Simulation summary

compound & space group & case & method & remark & result \\
\hline
cubic PrLi$_2$In & Fm-3m & - & GGA-PBEsol & - & density 5.356 g/cm³; mean distance to the nearest neighbour 3.005 Å; lattice constant a 6.941 Å; mean distance from the Li site to its 8 nearest neighbours 3.005 Å \\
cubic NiSe$_2$ & Pa-3 & - & LDA & - & calculated band gap 0.0 eV \\
monoclinic Ta$_2$Ru$_3$CrN$_6$ & C2/m & - & PET-OMat-S (machine-learned potential) & - & formation energy -0.2 eV/atom \\
tetragonal Sr$_2$TiNbO$_6$ & I4/m & - & MACE-MPA-0 (machine-learned potential) & - & lowest optical phonon at the zone centre (negative if imaginary) -28.59 cm⁻¹ \\
orthorhombic LaIrPb$_2$ & Cmcm & - & r²SCAN & - & formation energy -0.4 eV/atom \\
cubic Li$_3$Ga & Fm-3m & - & GGA-PBEsol & - & volume 16 Å³/atom \\
triclinic C$_8$H$_7$BrO$_2$ & P-1 & - & TASK & - & calculated band gap 3.0 eV \\
MgIn2Se4 & P-42m & - & LDA & - & elastic constant C33 47.47 GPa; elastic constant C44 24.67 GPa; Poisson's ratio (Hill average) 0.303; longitudinal speed of sound in a polycrystal 3.534 km/s; transverse speed of sound in a polycrystal 1.877 km/s; elastic Debye temperature 208.4 K \\
tetragonal TaZnGa$_2$ & P4/mmm & on the lattice of TaZnAl2 & GGA-PBEsol & - & calculated band gap 0.0 eV \\
HfVPd10 & C2/m & - & GGA-PBEsol & - & formation energy -0.4 eV/atom \\
monoclinic K$_6$Na$_6$BiAs$_3$ & Cm & - & EV93 & doubtful & hole mass (harmonic mean over directions) 0.342 m_e \\
rhombohedral LiSbO$_3$ & R-3c & - & PBEsol+U & - & calculated band gap 2.1 eV \\
tetragonal Pb$_2$ZnS$_3$ & I4/mmm & - & MACE-MPA-0 (machine-learned potential) & - & formation energy -0.5 eV/atom \\
hexagonal RuB & P-6m2 & - & SCAN & - & density of states within about 0.2 eV of the Fermi level 0.245 states/eV per atom; mean Fermi velocity 7.269 10⁵ m/s \\
tetragonal LaCu$_2$BiO$_2$Se$_2$ & P4mm & - & MACE-MPA-0 (machine-learned potential) & - & elastic constant C11 128.4 GPa; elastic constant C12 45.12 GPa; elastic constant C13 50.73 GPa; elastic constant C33 86.21 GPa; elastic constant C44 -8.92 GPa \\
tetragonal CeRuSbO & P4/nmm & - & MACE-MPA-0 (machine-learned potential) & without LO-TO splitting & highest zone-center phonon 317 cm-1 \\
rhombohedral ordered Li$_{0.5}$Na$_{0.5}$PbCl$_3$ & R3 & R3 order with 38% unlike pairs & PET-OMAD-S (machine-learned potential) & - & formation energy -1.4 eV/atom \\
trigonal ordered Ga$_{0.5}$Al$_{0.5}$As & P3m1 & - & r²SCAN & - & hole mass (harmonic mean over directions) 0.221 m_e \\
GaBPAs & R3m & - & HSE06 & - & lowest optical phonon at the zone centre (negative if imaginary) 107.3 cm⁻¹ \\
rhombohedral MnCr$_2$GeSe$_6$ & R3 & - & BLYP & - & magnetic moment 0.9 μB/atom \\
rhombohedral V$_4$IrNi$_3$ & R-3m & at 6 GPa & GGA-PBEsol & - & density of states within about 0.2 eV of the Fermi level 1.174 states/eV per atom; spin polarisation near the Fermi level -15.99 %; largest spin moment on one atom 0.379 μB \\
trigonal ordered In$_{0.875}$Ga$_{0.125}$Te$_{0.375}$Se$_{0.625}$ & P3m1 & -1.5% biaxial strain in the (0001) plane & MACE-MPA-0+D3(BJ) (machine-learned potential) & - & volume 31 Å³/atom \\
chalcopyrite CuBSe$_2$ & - & at 12 GPa & SCAN & - & calculated band gap 1.5 eV \\
rhombohedral Cs$_4$MgAs$_2$ & R-3m & - & HSE12s & - & calculated band gap 0.9 eV \\